First-principles data

Crystal; Space group; Case; Theory; Partial charge on iron from Bader analysis [e]; Local magnetic moment on Fe [μ_B]; V_rel [Å3]; Minimum Fe-C distance [angstrom]
Ta₂AlC; P6₃/mmc; Fe-on-Ta substitution; r²SCAN; 0.49; 2.87; -3.2; 2.13